Calculated properties

a Si dangling bond (backed by three C) near the interface of SiO2 on 4H-SiC(1-100) (0.2 Å into the 4H-SiC from interface 1, total charge 0, reaction: Si• + HF → Si-F + H) was studied in HISS (remark: one path at one site in one model; the released atom ends up bonded, not free; not checked against measurements), where its energy of the reaction-path starting point relative to the neutral dangling bond and HF at infinite separation equals -0.31 eV.
Within LC-ωPBE, a Ge_2Si≡Ge• centre near the interface of SiO₂ on relaxed Si₀.₂₅Ge₀.₇₅(001) (0.5 Å into the Si0.25Ge0.75 from interface 2, total charge 0, reaction: Ge• + HF → Ge-F + H) (remark: one path at one site in one model; the released atom ends up bonded, not free; not checked against measurements) is found to have an energy of the reaction-path starting point relative to the neutral dangling bond and HF at infinite separation of 0.01 eV, a transition-state energy relative to the isolated neutral dangling bond and gas-phase HF of 1.43 eV and a final-state energy relative to the isolated neutral dangling bond and gas-phase HF of -0.29 eV.